{"formula": "Te3Se5O18", "sg": "No. 146", "xc": "PBE0", "remark": "doubtful: it includes the strain energy of another functional's geometry", "E_mix (ref. Te4O9 and Se4O9, both R-3) [meV/atom]": 51.40}